Simulation summary

r2SCAN+rVV10 run on amorphous SiO2 with 1.4 free OH per nm², top Si atom (originally bonded to 4 O) carrying 3 CH3COO (the surface has 3 H on its O atoms), 1.45 nm² cell (remark: a state may be metastable; another bridge of the slab opens too; one patch of a glass that a learned potential made; the site is in a strained three-membered ring; the surface is metastable, as it has a lower form) finished: net Bader charge on the Si atom = 3.33 e, total Bader charge of the ligands = -2.49 e, outward displacement Δz of the silicon atom = 1.56 angstrom, bond length from the Si atom to its nearest bonded surface atom = 1.59 angstrom, number of bonds anchoring the silicon atom to the surface that remain = 1
r²SCAN run on indium(III) nitride, indium-site silicon (SiIn) finished: Q_Bader(Si), q = +1 = 3.10 e
GGA-PBEsol run on silicon substituted for molybdenum in a stack of amorphous Al2O3 sandwiched between Mo(110) electrodes with 6.2 extra oxygen atoms per square nanometer, in the electrode's outer plane at interface 1, at a site bonded to 6 Mo + 3 O, 8.9×10¹³ per cm² (remark: one site in one model) finished: Q_Bader(Si) = -0.22 e
r2SCAN+rVV10 run on h-boron nitride (P6_3/mmc), interstitial silicon (Si_i) finished: Q_Bader(Si), q = +2 = 1.57 e, Q_Bader(Si), q = +1 = 0.77 e, Q_Bader(Si), q = 0 = 0.48 e, Q_Bader(Si), q = -1 = 0.48 e, Q_Bader(Si), q = -2 = 0.90 e, Q_Bader(Si), q = -3 = 1.33 e
r2SCAN+rVV10 run on arsenic selenide (C2/m), selenium-site silicon (SiSe), on the 4i site with 3 As neighbours at a mean 2.64 Å finished: Q_Bader(Si), q = 0 = 0.81 e, Q_Bader(Si), q = -2 = 0.46 e
r²SCAN run on Y3Al5O12 garnet, aluminum-site silicon (SiAl), on the 24d site with 4 O neighbours at a mean 1.77 Å finished: Q_Bader(Si), q = +1 = 3.30 e